{"compound": "Al4Nb2Sc(101) surface", "space_group": "I4/mmm", "system": "terminated by 2 Al, with Nb beneath", "method": "r²SCAN", "shift of the outer Al atoms toward the vacuum, relative to the slab midplane [Å]": -0.10}
{"compound": "Pr3AlN", "space_group": "Pm-3m", "system": "(100) surface, ending in PrAl over Pr2N", "method": "r2SCAN+rVV10", "E_vac − E_F [eV]": 2.85}
{"compound": "Nb3O24Y11(-112) surface", "space_group": "P1", "system": "O-terminated, with 5 O beneath, from the bulk band edges", "method": "r²SCAN", "VBM depth below vacuum [eV]": 6.49}
{"compound": "Sr3InCrO6", "space_group": "R-3c", "method": "r2SCAN+U", "ΔE_f [eV atom⁻¹]": -2.73}
{"compound": "HgNa2O2", "space_group": "I4/mmm", "system": "nitrogen atom occupying an oxygen lattice site (N_O)", "method": "r2SCAN with HSE06 band edges", "full width at half maximum of the emission band at 300 K for hole capture at charge -1 [eV]": 0.43}
{"compound": "BrTe2TlU", "space_group": "P21/m", "method": "r2SCAN+rVV10", "magnitude of m_s(U) with SOC [μ_B]": 1.90, "net spin magnetisation including spin-orbit coupling [μB per formula unit]": 1.90}
{"compound": "AlAuTe2", "space_group": "Ibam", "system": "antimony atom occupying a tellurium lattice site (Sb_Te)", "method": "r2SCAN+rVV10 with HSE06 band edges", "number of unpaired spins in charge state +1": 0.00, "number of unpaired spins in charge state 0": 1, "number of unpaired spins in charge state -1": 0.00}
{"compound": "Ni2In-type GaMnPt(0001) surface", "system": "terminated by a half layer of Mn, with PtGa beneath", "method": "r²SCAN", "magnetic moment within the atomic spheres of the uppermost Mn atoms [μ_B]": 4.21}